Calculated properties

HSE12s predicts that CoIn2Pd (Fm-3m, No. 225) has a calculated VBM–CBM gap of 0.00 eV. SCAN0 predicts that SnSi3 (P-3m1) (at 6 GPa) has a calculated VBM–CBM gap of 1.12 eV. r2SCAN gives Pb4S2SeTe (P4mm, No. 99) (+1.5% uniaxial strain along [100]) a calculated VBM–CBM gap of 0.46 eV. PBEsol predicts that CdZn2SeTe2 (P2) (+2.4% uniaxial strain along [010], other dimensions held) (remark: doubtful: the gap is so narrow that the bands may be crossed or inverted) has a calculated VBM–CBM gap of 0.07 eV. RS-DDH+SOC gives Ag3NaSe4Zr (P-43m, No. 215) a calculated VBM–CBM gap of 2.44 eV. DSH gives BrCs2IK2O (I4mm, No. 107) (on the lattice of Cs2Rb2OIBr) a calculated VBM–CBM gap of 4.59 eV. r2SCAN predicts that Al2Co2Ti (I4/mmm, No. 139) (at 4 GPa) has a calculated VBM–CBM gap of 0.00 eV. HSEsol gives Ga4InP5 (R3m, No. 160) a calculated VBM–CBM gap of 1.89 eV. HSE06 gives Pd2Sb2YZr (P-3m1, No. 164) a calculated VBM–CBM gap of 0.00 eV. HISS gives MgVO3 (Cmcm) a calculated VBM–CBM gap of 5.41 eV. HSE06 predicts that CoNb2 (I4/mcm, No. 140) has a calculated VBM–CBM gap of 0.00 eV. HISS predicts that Au2K (Imma, No. 74) has a calculated VBM–CBM gap of 0.00 eV. r2SCAN+SOC predicts that AlCMo2 MAX phase (P6_3/mmc, No. 194) has a calculated VBM–CBM gap of 0.00 eV. DD-RSH-CAM predicts that Na2O8PbSe2 (R-3m, No. 166) has a calculated VBM–CBM gap of 6.91 eV. r2SCAN predicts that Al4As2InP3 (Imm2, No. 44) (-3.6% biaxial strain in the (001) plane) has a calculated VBM–CBM gap of 1.52 eV. GW (G₀W₀@r2SCAN) gives MgZn2S3 (I-4m2) a calculated VBM–CBM gap of 3.97 eV. HSE06 gives Ga4InSb5 (I-4m2, No. 119) a calculated VBM–CBM gap of 0.57 eV. r2SCAN predicts that Cu2GeSe3TeZn (Cm, No. 8) has a calculated VBM–CBM gap of 0.00 eV. r2SCAN gives zinc-blende AlP (F-43m, No. 216) a calculated VBM–CBM gap of 1.93 eV. When it is measured, the band gap is 2.42 eV (298 K). r2SCAN+SOC gives CdGaInSe2Te2 (C2, No. 5) (at 2 GPa) a calculated VBM–CBM gap of 1.35 eV. HLE17 predicts that Co3CsK2Se6 (C2/m, No. 12) has a calculated VBM–CBM gap of 0.79 eV. SCAN+rVV10 gives A15 V3Ge (Pm-3n) (+2.4% uniaxial strain along [110]) a calculated VBM–CBM gap of 0.00 eV. When unstrained V3Ge (A15, Pm-3n) is measured, the band gap is 0 eV (a metal, no gap). HSE06 predicts that CoCu4 (C2/m, No. 12) has a calculated VBM–CBM gap of 0.00 eV. LDA predicts that InSScSe3Zn (P1, No. 1) has a calculated VBM–CBM gap of 1.74 eV. HSE12s gives rutile O2V (at 10 GPa) (remark: doubtful) a calculated VBM–CBM gap of 0.93 eV. When O2V (monoclinic, P21/c) at ambient pressure is measured, the optical gap is 0.62 eV (semiconducting phase, just below the 340 K transition, optical measurements). HSE06 predicts that F3O3Rb3Te (R3, No. 146) (on the lattice of Cs3TeO3F3) has a calculated VBM–CBM gap of 4.29 eV. HSE06 predicts that Cu2TiZn (Fm-3m, No. 225) has a calculated VBM–CBM gap of 0.00 eV. DD-PBE0 gives HgTl2SnBr4 (C2/m) a calculated VBM–CBM gap of 2.18 eV. HSE06 predicts that AgIrTi2 (P4/mmm, No. 123) (on the lattice of Sc2IrAg) has a calculated VBM–CBM gap of 0.00 eV. HSE06 gives InPt2Zn (Pmm2, No. 25) (+1% biaxial strain in the (010) plane, other dimensions held) a calculated VBM–CBM gap of 0.00 eV. r2SCAN gives GeLi2S3SeTh (Pm, No. 6) a calculated VBM–CBM gap of 1.48 eV. SG4 gives BrCl3Fr6H2 (Cm, No. 8) a calculated VBM–CBM gap of 2.68 eV.